DFT results

Crystal & System & Functional & Remark & Result \\
\hline
In-Ta co-doped Pbcn Hf0.5Zr0.5O2 (3.12 cat.% In, 3.12 cat.% Ta) & zero external stress, random alloy modelled by one Hf15Zr15InTaO64 SQS & r2SCAN+rVV10 & - & effective number of nearest neighbors of Ta 5.8; average length of bonds to Ta 1.987 Å; effective number of nearest neighbors of O 2.9; average length of bonds to O 2.085 Å \\
La,Ta co-doped antipolar orthorhombic Pbca Hf0.5Zr0.5O2 with 12.5% La and 12.5% Ta on the cation sites & zero external stress, random alloy modelled by one Hf12Zr12La4Ta4O64 SQS & r2SCAN+rVV10 & - & effective number of nearest neighbors of Ta 6.5; average length of bonds to Ta 2.045 Å; effective number of nearest neighbors of O 3.2; average length of bonds to O 2.140 Å \\
anatase TiO2 supercell of 8 formula units with 1 Pb and 2 Ta substituting for Ti & most stable arrangement identified, P2 cell fully relaxed at 0 GPa & r2SCAN+rVV10 & not checked against measurements & effective number of neighbours coordinating tantalum 5.9; largest tantalum shift from the ideal position 0.28 Å; mean Pb–X distance (X = bonded atom) 2.495 Å; length of the shortest bond to any lead atom 2.438 Å; effective number of neighbours coordinating lead 5.9; largest lead shift from the ideal position 0.07 Å \\
SrTiO3 perovskite (2 Ta_Ti + 1 Sr vacancy per 8 f.u.) & most stable arrangement identified, P2 cell fully relaxed at 0 GPa & r2SCAN+rVV10 & not checked against measurements & effective number of neighbours coordinating tantalum 6; largest tantalum shift from the ideal position 0.06 Å; mean Ti–X distance (X = bonded atom) 1.948 Å; length of the shortest bond to any titanium atom 1.835 Å; effective number of neighbours coordinating titanium 5.8; largest titanium shift from the ideal position 0.16 Å \\
Sc/Ta co-doped tetragonal Hf0.5Zr0.5O2 (P42/nmc) with 3.12% Sc and 3.12% Ta on the cation sites & zero external stress, random alloy modelled by one Hf15Zr15ScTaO64 SQS & r2SCAN+rVV10 & - & effective number of nearest neighbors of Ta 4.6; average length of bonds to Ta 1.953 Å; effective number of nearest neighbors of O 3.3; average length of bonds to O 2.139 Å \\
non-polar orthorhombic (Pbcn) Hf0.5Zr0.5O2 with Al on 6.25% of the cation sites and Ta on 6.25% of the cation sites & stress-free, one quasi-random Hf14Zr14Al2Ta2O64 cell & r2SCAN+rVV10 & - & effective number of nearest neighbors of Ta 5.8; average length of bonds to Ta 1.982 Å; effective number of nearest neighbors of O 2.9; average length of bonds to O 2.066 Å \\
tetragonal (P42/nmc) HfO2 with Ta on 6.25% of the cation sites and N on 3.12% of the anion sites & stress-free, one quasi-random Hf30Ta2O62N2 cell & r2SCAN+rVV10 & the tetragonal cell is distorted, and is tetragonal only on average & effective number of nearest neighbors of Ta 5.0; average length of bonds to Ta 1.975 Å; effective number of nearest neighbors of Hf 6.5; average length of bonds to Hf 2.129 Å; effective number of nearest neighbors of O 3.2; average length of bonds to O 2.121 Å \\